GFN1-xTB (tight binding) gives a W-on-Nb substitution (WNb) (site 1 of 2) in Nb1 Se2 [P6$_{3}$/mmc, No. 194] (6.25% W) a DOS within ~0.4 eV of E$_{F}$ of 0.934 states/eV per atom. DFT-r2SCAN predicts that Pt substituting for Ni in Co2Ni2Cu3 [R-3m] (25% Pt) has a DOS within ~0.4 eV of E$_{F}$ of 0.723 states/eV per atom, a spin polarization near the Fermi level of -61.53 %, a net μ$_{spin}$ per cell of 9.633 μB and a highest spin moment of any atom of 1.966 μB. r²SCAN+SOC gives a vanadium-on-Hf substitution (6-fold site) in Co4 Ge2 Hf3 Si2 [C2/m, No. 12] (1 in 9) a DOS within ~0.4 eV of E$_{F}$ of 0.611 states/eV per atom. HISS predicts that Pt1 Si1 Zr1 [P6$_{3}$mc, No. 186] has a DOS within ~0.4 eV of E$_{F}$ of 0.185 states/eV per atom.